DFT results

| Crystal | Case | Theory | Remark | Valence band maximum below the vacuum level [eV] |
|---|---|---|---|---|
| MgI2 | sheet, -0.8% uniaxial strain in its plane, at right angles to a shortest lattice vector | PBE+D3(BJ) | - | 6.30 |
| GeSb2Te4 | 2D slab, constrained to the SnSb2Te4 lattice | RPBE | - | 4.82 |
| InS | 2D slab | r2SCAN meta-GGA | - | 5.97 |
| MoWTe4 | 2D slab, +1.5% in-plane biaxial strain | HSE06@PBE | - | 4.94 |
| In2SeS | 2D slab | DFT (PBEsol) | doubtful | 6.31 |
| Pt2SSe3 | 2D slab, +2% in-plane biaxial strain | DFT-LDA | doubtful | 5.59 |
| SnSb2Te4 | 2D slab | DFT-LDA | - | 4.98 |
| BN | 2D slab, +2% in-plane biaxial strain | r2SCAN meta-GGA | - | 6.11 |
| GeSb2S4 | sheet | DFT (PBEsol) | doubtful | 6.23 |
| MoS2 | 2D slab, constrained to the MoSe2 lattice | HSE03 | - | 6.05 |
| ZrSn3S8 | sheet, -1.5% uniaxial strain in its plane, at right angles to a shortest lattice vector | DFT-LDA | - | 6.82 |
| CdBr2 | 2D slab, constrained to the CdCl2 lattice | DFT (PBE) | - | 7.05 |